Computed values

| formula | symmetry | theory | density of states at the Fermi energy including spin-orbit interaction [per eV per atom] | cohesive energy including spin-orbit coupling [eV atom⁻¹] |
|---|---|---|---|---|
| Y₄Pt₂Zn | R-3m, No. 166 | r2SCAN | 0.51 | 4.90 |